Simulation summary

crystal, space group, functional, mean atomic volume [Å³/atom]
lead diselenide (PbSe2), "I4/mcm, No. 140", LDA, 25.5